hexagonal SrMgAl₄(10-10) in P6/mmm, 8.0 Å thick film
functional: HLE17
theoretical band gap: 0.00 eV

orthorhombic BaZn₂ in Imma, La atom occupying a Ba lattice site, site fraction 1/8
functional: DFT-HSE06
substitution energy: -0.36 eV

monoclinic Ti₂Nb₃N₅(001) in C2/m, 19.4 Å thick film
functional: r2SCAN+D3(BJ)-ATM
density of states within about 0.2 eV of the Fermi level: 0.369 states/eV per atom

orthorhombic Fe₂NiTe₂ in Ibam, freestanding sheet, thickness 1 layer
functional: rVV10
cleavage energy: 0.50 J/m²